formula & symmetry & system & functional & result \\
\hline
EuWB4 & Cmmm & - & r²SCAN & net spin moment 1.01 μB/atom \\
La3Ga & Pm-3m & (111) surface & r²SCAN & surface energy per unit area 0.76 J/m² \\
VRe5B3 & C222 & - & r²SCAN & calculated band-gap energy 0.00 eV \\
UHfTa$_2$C$_4$ & R$\bar{3}$m, #166 & - & PBE & formation energy per atom -0.65 eV per atom \\
Pm$_4$Lu$_2$O$_9$ & C2/m, #12 & - & r²SCAN & volume 14.6 Å³ per atom \\
GaSbO4 & Pnc2 & - & r2SCAN+rVV10 & net spin moment 0.00 μB/atom \\
LaCo5H3 & Amm2 & - & r²SCAN & largest atomic magnetic moment 2.04 μB; spontaneous magnetization 0.98 T; magnitude of the spin polarisation of the Fermi-level density of states 60 %; E(lowest non-FM order) − E(FM) 44 meV per magnetic atom \\
NaAl$_3$P$_2$S$_2$ & P$\bar{4}$m2, #115 & - & r2SCANh & volume 21.8 Å³ per atom \\
CsBi$_2$CuS$_4$ & Cmc2$_1$, #36 & gap: HSE06, wavelength: 589, thickness: 500 & an independent-particle absorption spectrum (r2SCAN+rVV10, shifted to HSE06's gap) & calculated optical absorption edge minus bandgap 0.06 eV; spread in the absorption edge across light polarizations 0.14 eV; absorption coefficient at 589 nm 6.08 per μm; theoretical maximum solar cell efficiency for a film 500 nm thick 29.0 %; refractive index at a wavelength of 589 nm 4.03; optical anisotropy Δn (589 nm) 0.810 \\
AgF$_3$ & P6$_3$22, #182 & spin-restricted & r²SCAN & volume 13.7 Å³ per atom \\
HoPtSi & Pnma, #62 & - & PBE & ρ$_{calc}$ 11.56 g/cm^3; energy relative to competing phases -118 meV atom⁻¹; N(E$_F$) 0.44 per eV per atom \\
CsTa3O6(SeO3)2 & P-3m1 & - & r²SCAN & net spin moment 0.00 μB/atom \\
EuHfO3 & I4/mcm & - & r²SCAN & formation energy per atom -3.60 eV per atom \\
UZr$_2$TaC$_4$ & R3m, #160 & - & r²SCAN & net spin moment 0.18 μB/atom \\
Zr2Ir7Te & I4/mmm & - & PBE & calculated band-gap energy 0.00 eV \\
La2Au2ZnAl & Pmc21 & no spin & r²SCAN & ρ$_{calc}$ 9.15 g/cm^3; cohesive energy of the solid 4.05 eV per atom; N(E$_F$) 0.825 per eV per atom \\